DFT results

With r2SCAN meta-GGA, we obtain for Ti$_{2}$Zn$_{2}$C [R$\bar{3}$m] a free-carrier plasma frequency of 3.28 eV, a root-mean-square Fermi velocity of 3.85 ×10⁵ m/s, a ρλ of 18.8 ×10⁻¹⁶ Ω m², a lowest plasma frequency ω$_{p}$ of 2.46 eV, an ω$_{p}$,max of 3.62 eV and a ρ$_{0λ}$ along the best axis of 16.1 ×10⁻¹⁶ Ω m².
Calculations on SrCuF5 [C2/c] with r2SCAN shifted to the HSE06 gap yield a direct optical absorption onset E$_{onset}$ at 1 μm⁻¹ of 3.53 eV, a calculated absorption threshold measured from the band-gap energy of 0.05 eV, a direct optical absorption onset E$_{onset}$ at 10 μm⁻¹ of 3.54 eV, an α at 589 nm (direct transitions only) of 0.00 per μm and a maximum theoretical PV efficiency for a 0.5-micrometer-thick absorber (direct absorption only) of 1.0 %.
Calculations on C$_{24}$H$_{32}$O$_{5}$ [P1] with r2SCAN+rVV10 shifted to the HSE06 gap yield a RI at 589 nm (vibration direction 46° from a) of 1.62, a n(589 nm) at 29° from the b axis of 1.65 and a RI at 589 nm (vibration direction 45° from a) of 1.78.
Calculations on Cs$_{6}$PdSb$_{2}$ [R$\bar{3}$m] with r2SCAN+rVV10 yield a V$_{zz}$ at the Pd nucleus of -12.1 ×10²¹ V/m², an EFG asymmetry (Pd) of 0.00, an absolute value of the nuclear quadrupole coupling constant of palladium of 193 MHz, a maximum palladium nuclear quadrupole resonance (NQR) frequency of 58.0 MHz, a V$_{zz}$ at the Sb nucleus of 5.71 ×10²¹ V/m² and an EFG asymmetry (Sb) of 0.00.